First-principles data

| Formula | Space group | System | Theory | Remark | Result |
|---|---|---|---|---|---|
| C3Hf2V | P2/m, #10 | - | r2SCAN | - | mean density of states in a window of roughly ±0.4 eV centred on EF 0.319 states/eV per atom |
| SnSSe | Imma | (110) surface, 5.3 Å film | r2SCAN | - | calculated Eg^dir 1.353 eV |
| ordered GaAs0.8Sb0.2 | R3m, #160 | - | PBE | - | bulk elastic modulus 56 GPa |
| GeIr | Pnma, #62 | (001) surface plane, slab thickness = 12.5 Å | WC | doubtful: it includes the strain energy of another functional's geometry | surface energy 1.68 J/m² |
| Hf2Mo2SeTe7 | Pm | - | LDA | - | mean density of states in a window of roughly ±0.4 eV centred on EF 0.349 states/eV per atom |
| ordered InSe0.5S0.5 | R3m, #160 | ultrathin sheet, 1L nanosheet | LDA | doubtful | ionization potential 6.09 eV |
| BaSrO2 | R-3m | - | PET-OMat-S+D3(BJ) (machine-learned potential) | - | V/N 19.3 Å^3/atom |
| L11 CuPt | - | (10-10) surface plane, slab thickness = 6.3 Å | PET-MAD-S 1.6 (machine-learned potential) | - | surface energy 2.11 J/m² |
| Zr2NC | R-3m | (11-20) surface, 9.8 Å film | PW91 | - | WF 2.69 eV |
| InO3Sc | R-3, #148 | (0001) surface plane, slab thickness = 9.6 Å | LDA | - | ionization potential 6.71 eV |
| copper (Cu) | - | (111) surface plane, slab thickness = 10.3 Å | PBEsol | - | average nearest-neighbour interatomic distance 2.519 angstrom; film thickness (nucleus to nucleus) 8.218 angstrom; minimum nearest-neighbour distance 2.519 angstrom |
| BGaSiTi6 | P-6, #174 | - | r2SCAN | - | energy relative to the composition-weighted average of Ti6BSi2 and Ti6BGa2 in their P-62m forms 0.910 meV/atom |
| InGaAlP3 | Imm2 | (010) surface, 8.0 Å film | PBEsol | - | ionization potential 5.40 eV |
| Ga4AlPAs4 | I-4m2 | (100) surface, 6.0 Å film | PBEsol | - | surface energy 0.80 J/m² |
| TiHf2NbO8 | Pmmm | neutral O vacancy (next to 2 Hf and 1 Nb), 36-atom cell, from the pure elements | optB88-vdW | doubtful: it includes the strain energy of another functional's geometry | defect formation enthalpy ΔHf 6.75 eV |
| Cu3SbSe4 | I-42m, #121 | S substitutional on Se, substituted fraction x = 1/16 | PBE | - | a-axis lattice constant 5.709 angstrom; lattice parameter c 11.38 angstrom; average distance from the impurity site to the 4 nearest atoms 2.353 angstrom; relative change in mean atomic volume -0.963 % |